Q: What does r2SCAN with HSE06's shift give for a-In0.05As0.38Se0.57 (remark: a learned potential made the glass)?
A: The refractive index at 1550 nm is 2.986.

Q: What does r2SCAN with HSE06's shift give for a-Mg0.44Al0.3B0.26O1.28 (remark: a learned potential made the glass)?
A: The calculated Tauc gap is 5.48 eV and the refractive index at 633 nm is 1.624.

Task: estimate the r2SCAN with HSE06's shift result for amorphous Zn45In21Sn18W16 oxide (remark: a learned potential made the glass).
Answer: calculated Tauc gap 3.22 eV and refractive index at 633 nm 2.081

Q: What does r2SCAN+rVV10 give for amorphous In42Sn27Ge18Zr13 oxide (remark: a learned potential made the glass)?
A: The density is 6.161 g/cm³, the Young's modulus is 106 GPa, the mean coordination of the cations is 5.57, the mean bond length is 2.076 Å and the formation energy is -2.02 eV/atom.

Q: What does r2SCAN+rVV10 give for a-As0.18Sb0.31Te0.1S0.41 (remark: a learned potential made the glass)?
A: The density is 4.425 g/cm³, the Young's modulus is 19.3 GPa, the mean coordination is 2.54, the mean bond length is 2.542 Å and the formation energy is -0.0918 eV/atom.

Q: What does r2SCAN+rVV10 give for a-Si–B–N (10 at.% Si, 75 at.% B and 15 at.% N, 2.356 g/cc) (remark: a learned potential made the glass)?
A: The Young's modulus is 271 GPa, the mean coordination is 4.87, the mean bond length is 1.781 Å, the formation energy is -0.0273 eV/atom and the pressure is -5.1 GPa.

Task: estimate the HSE06 hybrid DFT result for a-SiMgOxNy (Si:Mg = 64:36, O:N = 60:40) (remark: a learned potential made the glass).
Answer: calculated gap with tail states 3.97 eV

Q: What does r2SCAN+rVV10 give for a-Hf0.59Ta0.41O2.205 (remark: a learned potential made the glass)?
A: The density is 8.658 g/cm³, the Young's modulus is 127 GPa, the mean coordination of the cations is 6.12, the mean bond length is 2.056 Å and the formation energy is -3.42 eV/atom.

Q: What does r2SCAN+rVV10 give for a-Si0.92Al0.08O1.96 (remark: a learned potential made the glass)?
A: The density is 2.214 g/cm³, the Young's modulus is 72.2 GPa, the mean coordination of the cations is 4.00, the mean bond length is 1.629 Å and the formation energy is -2.98 eV/atom.

Q: What does r2SCAN with HSE06's shift give for a-Ge0.05Te0.75Se0.2 (remark: a learned potential made the glass)?
A: The refractive index at 1550 nm is 4.488.

Q: What does r2SCAN with HSE06's shift give for a-TiO2–ZrO2–La2O3 (41.7 mol% TiO2, 39.3 mol% ZrO2, 19 mol% La2O3) (remark: a learned potential made the glass)?
A: The calculated Tauc gap is 4.67 eV and the refractive index at 633 nm is 2.170.

Task: estimate the r2SCAN+D3 result for amorphous Ge25Si8Se52.9Te14.1 (remark: a learned potential made the glass).
Answer: formation energy -0.185 eV/atom

Q: What does r2SCAN with HSE06's shift give for a-Al0.52Zr0.41Ta0.07O1.775 (remark: a learned potential made the glass)?
A: The calculated Tauc gap is 5.23 eV and the refractive index at 633 nm is 1.960.

Task: estimate the r2SCAN meta-GGA result for a-Zr0.63Mo0.22Ni0.05N0.1 (remark: a learned potential made the glass).
Answer: density 7.200 g/cm³, mean coordination 11.9, mean bond length 3.023 Å and formation energy -0.248 eV/atom

Q: What does r2SCAN meta-GGA give for a-In0.95W0.05O1.57 (remark: a learned potential made the glass)?
A: The static dielectric constant is 17.7.

Q: What does r2SCAN meta-GGA give for amorphous As31Ge14Se43S12 (remark: a learned potential made the glass)?
A: The static dielectric constant is 10.0.

Task: estimate the r2SCAN with HSE06's shift result for a-Ta0.6La0.4O2.1 (remark: a learned potential made the glass).
Answer: calculated Tauc gap 4.96 eV and refractive index at 633 nm 2.059

Task: estimate the r2SCAN+rVV10 result for amorphous Zr61Hf20Y19 oxynitride with 23% N (remark: a learned potential made the glass).
Answer: density 6.264 g/cm³, Young's modulus 136 GPa, mean coordination of the cations 6.17, mean bond length 2.174 Å and formation energy -3.21 eV/atom

Q: What does r2SCAN meta-GGA give for a-Ti0.53Al0.47O1.765 (remark: a learned potential made the glass)?
A: The static dielectric constant is 18.4.

Task: estimate the r2SCAN with HSE06's shift result for a-Ta0.45Al0.37Hf0.18O2.04 (remark: a learned potential made the glass).
Answer: calculated Tauc gap 4.81 eV and refractive index at 633 nm 1.986

Task: estimate the r2SCAN meta-GGA result for Fe0.55Co0.23P0.22 amorphous alloy (remark: a learned potential made the glass).
Answer: density 7.352 g/cm³, mean coordination 12.1, mean bond length 2.540 Å and formation energy -0.144 eV/atom

Q: What does r2SCAN with HSE06's shift give for a-ZrHfOxNy (Zr:Hf = 71:29, O:N = 63:37) (remark: a learned potential made the glass)?
A: The calculated Tauc gap is 3.32 eV and the refractive index at 633 nm is 2.452.

Q: What does r2SCAN meta-GGA give for amorphous Si59Sr33Ca8 oxynitride with 49% N (remark: a learned potential made the glass)?
A: The static dielectric constant is 10.7.

Q: What does r2SCAN+rVV10 give for amorphous La46Si35Ti19 oxide (remark: a learned potential made the glass)?
A: The density is 4.741 g/cm³, the Young's modulus is 81.0 GPa, the mean coordination of the cations is 5.82, the mean bond length is 2.197 Å and the formation energy is -3.45 eV/atom.